Computed values

[DFT-r2SCAN] trigonal As₃Sc₂Y [P3̄m1, No. 164]: shear modulus = 58.8 GPa, Young's modulus = 144 GPa, Poisson ratio = 0.23, density = 5.10 g/cm³, hydrostatic bulk modulus = 87.7 GPa, universal anisotropy index = 0.36
[r2SCAN+rVV10] La6Ge2TeSe3 [C2/m]: shear modulus = 37.2 GPa, Young's modulus = 93.7 GPa, Poisson ratio = 0.26, density = 6.17 g/cm³, hydrostatic bulk modulus = 65.5 GPa, universal anisotropy index = 1.5
[DFT-r2SCAN] trigonal Au₃InSc₂ [P3̄m1, No. 164]: shear modulus = 28.8 GPa, Young's modulus = 79.3 GPa, Poisson ratio = 0.38, density = 11.4 g/cm³, hydrostatic bulk modulus = 107 GPa, universal anisotropy index = 2.2
[DFT-r2SCAN] SrCa2Ag2 [P4/mbm]: shear modulus = 10.9 GPa, Young's modulus = 29.1 GPa, Poisson ratio = 0.34, density = 4.16 g/cm³, hydrostatic bulk modulus = 30.0 GPa, universal anisotropy index = 0.57
[DFT-r2SCAN] tetragonal Ge₂Ti₃ [P4/mbm, No. 127]: shear modulus = 91.3 GPa, Young's modulus = 224 GPa, Poisson ratio = 0.23, density = 6.00 g/cm³, hydrostatic bulk modulus = 137 GPa, universal anisotropy index = 0.24
[DFT-r2SCAN] orthorhombic CsF₇Tl₂ [Cmmm, No. 65]: shear modulus = 25.1 GPa, Young's modulus = 66.6 GPa, Poisson ratio = 0.33, density = 6.44 g/cm³, hydrostatic bulk modulus = 62.4 GPa, universal anisotropy index = 1.8
[DFT-r2SCAN] monoclinic Co₂In₅Sc₂Zr₂ [P2/m, No. 10]: shear modulus = 48.8 GPa, Young's modulus = 123 GPa, Poisson ratio = 0.26, density = 7.16 g/cm³, hydrostatic bulk modulus = 85.6 GPa, universal anisotropy index = 0.34
[r2SCAN+rVV10] hexagonal GaNa₃P₄Sr₃ [P6₃mc, No. 186]: shear modulus = 26.6 GPa, Young's modulus = 65.8 GPa, Poisson ratio = 0.24, density = 3.14 g/cm³, hydrostatic bulk modulus = 41.8 GPa, universal anisotropy index = 0.04